InAl3P4 (P-43m), Re on Al's site, an ordered alloy
functional: DFT-HSE06
nearest-neighbour Re–P distance, charge state -1: 2.32 Å
displacement of Re from the lattice site in charge state -1: 0.04 Å

ordered In₀.₅Al₀.₅P (P4̄m2), rhenium atom occupying an indium lattice site
functional: DD-RSH-CAM
nearest-neighbour Re–P distance, charge state -1: 2.31 Å
displacement of Re from the lattice site in charge state -1: 0.02 Å